Computed values

Tl2Ge2O7 (Fd-3m) was studied in r²SCAN+rVV10, where its total magnetic moment per atom equals 0.00 Bohr magnetons per atom.
Fe1 Pt2 (I4/mmm, #139) was studied in r²SCAN+rVV10, where its total magnetic moment per atom equals 1.30 Bohr magnetons per atom.
Within r²SCAN+U, Co1 Ge1 Li2 O4 (Pc, #7) is found to have a total magnetic moment per atom of 0.00 Bohr magnetons per atom.
Au3 Hg7 (Im$\bar{3}$m, #229) was studied in DFT-r2SCAN, where its total magnetic moment per atom equals 0.00 Bohr magnetons per atom.